Simulation summary

SrMnGe [P4/nmm] was studied in PBEsol, where its magnetic moment equals 0.7 μB per atom.
Within optB88-vdW, delta-tungsten mononitride [P6̄m2] (shear strain of +4.5% between the [0001] and [11̄00] directions) is found to have a density of states within about 0.2 eV of the Fermi level of 0.545 states/eV per atom, a mean Fermi velocity of 6.525 10⁵ m/s, an energy relative to the unstrained cell of 6.631 meV/atom and a shear stress of 4.483 GPa.